DFT results

formula; symmetry; system; method; remark; result
free pair of neutral calcium and vanadium atoms; -; lowest electronic state found, head-on collision, by centre-of-mass energy; scalar-relativistic MP2; "not checked against measurements; far from CCSD(T), as second order isn't enough"; distance of closest approach (at 10 eV) 1.461 Å
clean GaN(11-20) surface; -; reaction Be (adatom) + Ga (top layer) → Be (top layer) + Ga (adatom) (incorporation of an adatom), 1.14 nm² cell; ωB97M-V//r2SCAN+rVV10; not checked against measurements; incorporation energy (negative if favourable) -1.93 eV
gas-phase reaction e + MnBr → Br⁺ + Mn + 2e; -; -; ωB97M-V//ωB97X-D3(BJ); "not checked against measurements; includes a large, rough spin-orbit shift"; thermochemical threshold energy at 0 K 14.38 eV
θ-TaN(0001), with a full layer of NH in the places of the next N; -; "surface Ta atom (bonded to 6 N; 1.2 Å below the surface's top heavy atom; one of 12 alike)"; RPBE ΔSCF on r2SCAN+rVV10 geometries; "its lab check passed, but had no case like this; an idealized termination; the slab is probably too thin, so it may be 0.4 eV off"; core-level Ta 4f7/2 binding-energy shift (relative to the substrate's own line) -1.19 eV
Si4O5N2/Si(001) stack; -; "O atom (bonded to 2 Si at 1.59 to 1.63 Å with an angle of 154°; 2.6 Å from the defect's centre; 0.4 Å into the amorphous Si4O5N2 from the interface) at interstitial H (charge +1; 1.0 Å into the Si from the interface) in a stack"; HSE06 ΔSCF; "atoms' shifts narrowly missed their lab check; one small model of the interface"; core-level O 1s binding-energy shift (relative to the same atom without the defect) 0.93 eV
gas-phase dissociative ionization e⁻ + BH3(OMe2) → BH2(OMe2) + H⁺ + 2 e⁻; -; -; ωB97M-V//ωB97X-D3(BJ); not checked against measurements; thermochemical threshold energy at 0 K 17.85 eV
gas-phase dissociative electron attachment e⁻ + SnMe3(dmae) → SnMe3 + dmae⁻; -; dmae: 2-dimethylaminoethoxo; r2SCAN-D4//ωB97X-D3(BJ); not checked against measurements; thermochemical threshold energy at 0 K 1.67 eV
Lu-doped tetragonal (P42/nmc) Hf0.5Zr0.5O2 with Lu on 6.25% of cation sites and compensating vacancies on 1.56% of O sites; -; clamped to the polar phase's (001) plane at -2% biaxial strain, in its own lowest orientation, one quasi-random Hf15Zr15Lu2O63 cell; r2SCAN+rVV10; not checked against measurements; mean optical permittivity 4.90
fluorinated β-phase Ga2O3(010) with 11.6 F per square nanometre; -; reaction Ga(acac)* + 2 F* → Ga vacancy + GaF2(acac)(g) at a top Ga atom (originally bonded to 3 F and 2 O), 1.37 nm² cell; RPBE//r2SCAN+rVV10; "not checked against measurements; the surface is metastable, as it has a lower form"; desorption energy of the etch product 1.58 eV
a-InGaZnO4 obtained at a quenching rate of 3 K ps⁻¹; -; "O atom (bonded to 2 Ga and 2 Zn; to 2 Ga and 1 Zn without the defect; 2.20 Å from the defect) at an O vacancy (charge 0; the missing O was bonded to 2 Ga and 1 Zn; nearest metals Zn at 1.4 Å, Ga at 1.6 Å, Ga at 2.6 Å, Ga at 3.2 Å and Zn at 3.5 Å)"; HSE06 on r2SCAN geometries; "such values missed their lab check; a learned potential made the glass; the sign means little, as η is near 1"; quadrupole coupling C_Q of ¹⁷O 2.13 MHz
amorphous In-Ga-Zn oxide (In:Ga:Zn = 5:1:6); -; mean spectrum of 32 random O atoms, defect-free, 1 eV broadening, energy scale calibrated to ZnO's measured peak; r2SCAN with half a core hole; "such values missed their lab check; a learned potential made the glass"; "onset of the O K-edge absorption (where the cross-section reaches 0.25 Mb) 531.49 eV; centroid of the O K-edge absorption (over 528 to 548 eV) 538.59 eV; peak energy of the O K-edge absorption (the only peak) 534.8 eV"
electron-impact ion-pair formation from gas-phase AlBrI2 giving AlI2⁺ and Br⁻; -; -; ωB97M-V//ωB97X-D3(BJ); not checked against measurements; thermochemical threshold energy at 0 K 8.01 eV
monoclinic HfO2; P21/c; N on O's site next to Si on Hf's site, charge +2, spin 1/2, on the O site with 3 Hf at a mean 2.08 Å, about C1 symmetry, nucleus: N with 1 O at 1.36 Å, 1 Si at 1.82 Å and 1 Hf at 2.22 Å, part of the defect and with the most spin; HSE06 hybrid DFT; the sign means little, as η is near 1; "quadrupole coupling eQVzz/h of ¹⁴N -5.15 MHz; field-gradient asymmetry η 0.97"
amorphous Al2O3 surface with an OH density of 7.2 nm⁻²; -; "reaction C3H9OSi* + H2 → C3H10OSi + H* at a full inhibitor layer of (diethylamino)trimethylsilane (bound by SiMe3(NEt2) + H* → SiC3H9* + C4H11N; 2.7 per nm²), 1.11 nm² cell, gas at 10 Pa"; transition-state theory on r2SCAN+rVV10; "this method missed its lab check on layers' densities and losses; one patch of a glass that a learned potential made; the slab has a lower form"; "log10 of the net rate per site in s⁻¹, ignoring competing reactions (150 °C) -19.4; log10 of the net rate per site in s⁻¹, ignoring competing reactions (250 °C) -14.2; log10 of the net rate per site in s⁻¹, ignoring competing reactions (350 °C) -11.0; log10 of the net rate per site in s⁻¹, ignoring competing reactions (450 °C) -9.0"
Ge(SiH3)(OH)2-SiH3 + Br2 reaction in water (Ge–Si bond oxidation, cluster model of SiGe); -; 3 further explicit waters, etchant at 1 mol/L, one-step oxidation; PBE0-D3(BJ)/SMD//B3LYP-D4; this method missed its lab check; "Gibbs energy of the reactant complex relative to the separated reactants (25 °C) 20.4 kJ/mol; Gibbs energy of the transition state relative to the separated reactants (Ge-Br forms, Si-Br forms, Ge-Si breaks and Br-Br breaks, 25 °C) 59.8 kJ/mol; Gibbs energy of the product complex relative to the separated reactants (25 °C) -279.9 kJ/mol"
Bi_3 on H-terminated Si(100)-(2×1), one H per dimer atom; -; unreacted with the surface; rev-vdW-DF2; "the same calculation in r2SCAN+rVV10 missed its lab check; rests on an intact structure that is metastable against reacting with the surface"; energy of the heaped or upright form less the flat-lying form -0.04 eV
aqueous oxidation of the Si-H bond of Si(SiH3)(CH3)(OH)-H (a cluster model of silicon with carbon) by HO2⁻; -; 3 further explicit waters, etchant at 1 mol/L, multistep oxidation; ωB97M-V/SMD//B3LYP-D4; "this method missed its lab check; the change with temperature is unreliable"; "Gibbs energy barrier at 80 °C (largest rise from the reactants or any minimum reached first) 70.8 kJ/mol; log10 of the Eyring rate per bond in s⁻¹ (80 °C, 1 mol/L of etchant) 2.4"
antipolar orthorhombic (Pbca) ZrO2 doped with 3.12 cat.% Ca, charge-compensated by oxygen vacancies on 1.56% of the O sites; -; clamped to the polar phase's (111) plane at 0% biaxial strain, in its own lowest orientation, one quasi-random Zr31CaO63 cell; r2SCAN meta-GGA; not checked against measurements; "shortest edge of the pseudocubic cell 5.062 Å; middle edge of the pseudocubic cell 5.119 Å; longest edge of the pseudocubic cell 5.283 Å"
V_O–H complex near the a-Al2O3/a-InGaZnO4 interface; -; 0.4 Å into the amorphous Al2O3 from interface 2; r2SCAN meta-GGA; "one site in one model; the passivant doesn't stay bonded at the defect; this method missed its lab check"; "O-H bond length (charge state +3) 0.970 Å; harmonic O-H stretch wavenumber (charge state +3) 3667 cm-1; anharmonic O-H stretch wavenumber (charge state +3) 3487 cm-1; harmonic O-D stretch wavenumber (charge state +3) 2670 cm-1; anharmonic O-D stretch wavenumber (charge state +3) 2573 cm-1"
Y_Hf + V_O complex at the (100)-plane 180° domain wall in Pca2₁ orthorhombic Hf0.5Zr0.5O2; -; with the tetragonal pattern reversed and the polar layers in register, cations ordered in planes that alternate along c, charge +1, defect at (0, 0, 0) and (0.25, -0.25, 0.25) of the non-polar parent's cell, 3-fold O site, one defect per 51 Å² of wall; PBEsol on r2SCAN+rVV10 geometries; "not checked against measurements; uncorrected for its images' field, which can attract the wall"; size of its energy difference between the two domains 0.006 eV
intact H2 molecule in the interstitial space of amorphous In–Ga–Zn oxide (In/Ga/Zn = 2/1/1); -; mean over sites beside voids; HSE06 + transition-state theory with r2SCAN prefactors; "a learned potential made the glass; not checked against measurements"; "log10 of the lowest-barrier hop's rate per second (charge 0, H2 moves to another place, at 100 °C) -0.7; log10 of the lowest-barrier hop's rate per second (charge 0, H2 moves to another place, at 250 °C) 3.1; log10 of the lowest-barrier hop's rate per second (charge 0, H2 moves to another place, at 400 °C) 5.2"
Mg-doped polar orthorhombic HfO2 (Pca2₁) with Mg on 3.12% of cation sites and charge-compensating vacancies on 1.56% of O sites; -; clamped to the polar phase's (001) plane at 0% biaxial strain, in its own lowest orientation, one quasi-random Hf31MgO63 cell; r2SCAN+rVV10; not checked against measurements; "shortest edge of the pseudocubic cell 5.015 Å; middle edge of the pseudocubic cell 5.055 Å; longest edge of the pseudocubic cell 5.223 Å"
AlN; P63mc; ordered As-for-N substitution (1 per 8 N sites), wurtzite structure, neutral Al8N7As cell of symmetry P3m1, in tension along [0001], other stresses relaxed; RPBE; "not checked against measurements; earlier instabilities weren't tested"; "ideal tensile strength (first peak of the true stress) 23.0 GPa; engineering tensile strain at the peak stress 10.6 %; change in the ideal tensile strength from the pure host's -35.2 %"
perovskite-type BaSnO3; -; (111) film at -2% biaxial strain, space group R-3m, pseudocubic axes a ≤ b ≤ c, single domain at 0 K and fixed strain; r2SCAN+rVV10 with PBEsol's Born charges and ε∞; not checked against measurements; "permittivity between fields of ±1 MV/cm (normal to the film) 18.4; polarization induced by 1 MV/cm (normal to the film) 1.54 μC/cm²; energy density stored at 1 MV/cm (normal to the film) 0.77 J/cm³"
gas-phase dissociative electron attachment e⁻ + GaMe2(OPh) → GaMe2 + OPh⁻; -; -; ωB97M-V//ωB97X-D3(BJ); not checked against measurements; thermochemical threshold energy at 0 K 1.26 eV
MoO2Br2* dissociation to MoO2Br* + Br* on B/Mo(110) with 23.2 B atoms/nm²; -; 1.12 nm² cell; rev-vdW-DF2; this method missed its lab check on clean surfaces' barriers; "activation barrier from the adsorbed reactant 0.23 eV; energy of the transition state relative to the gas-phase reactant -0.29 eV"
β-Si3N4(0001) slab terminated by 6.0 NH2 and 6.0 NH per square nanometer of surface; -; "surface N atom (bonded to 2 Si, and to Al of the adsorbate; 1.4 Å below the adsorbate-free surface's top heavy atom) beside the adsorbed product of the step N-AlEt2* + NH3 → N-AlEt(NH2)* + C2H6 (earlier: AlEt3 monomer binds at N-H and loses Et as C2H6), coverage 0.67 per nm²"; r2SCAN+rVV10; the product may have lower forms; "bond length N-Si 1.70 Å; bond length N-Al (to the adsorbate) 1.88 Å"
Al(111)/wz-Al0.67Sc0.33N(0001)/Al(111) heterostructure under short-circuit conditions; -; 8 cation planes thick, ordered alloy with zigzag chains of the rarer cation, fcc Al strained to fit the film, abrupt single-domain model, with 1/3 F added for each outermost cation at its top interface, polarized toward the top interface; r2SCAN+rVV10; "the same calculation in HSE06 missed its lab check; an electrode reconstructed"; "electron barrier (interface that the polarization points away from) 0.77 eV; electron barrier (interface that the polarization points toward) 0.70 eV; hole barrier (interface that the polarization points away from) 2.43 eV; hole barrier (interface that the polarization points toward) 2.50 eV"
Ir(111), with a quarter layer of O in fcc hollows (2×2); -; O atom (bonded to C, and to Ir of the surface) of intact adsorbed acetone, coverage 0.98 per nm²; RPBE ΔSCF on r2SCAN+rVV10 geometries; -; core-level O 1s binding energy (from the Fermi level, calibrated to one measured line) 531.87 eV
gas-phase reaction GeF4(PMe3) → GeF4 + PMe3; -; -; a collision-limit estimate on PBE0-D3(BJ); not checked against measurements; "log10 of an upper bound on the high-pressure rate constant in s⁻¹ (200 °C) 8.4; log10 of an upper bound on the high-pressure rate constant in s⁻¹ (300 °C) 10.0; log10 of an upper bound on the high-pressure rate constant in s⁻¹ (400 °C) 11.2"
bare Ru(0001) surface; -; "tetrakis(dimethylamido)titanium adsorbed on a full inhibitor layer of acetylacetone (enol) (bound by Hacac → C5H7O2* + ½ H2; 2.5 per nm²), less one molecule per cell,, 1.57 nm² cell"; rev-vdW-DF2//r2SCAN+rVV10; not checked against measurements; molecular adsorption energy (negative if bound) -0.77 eV
the reaction SiCl2I2* → SiCl2I* + I* on Si-terminated MnP-type RhSi(011) (axes b < a < c); -; -; RPBE//rev-vdW-DF2; -; energy of the transition state relative to the gas-phase reactant 0.45 eV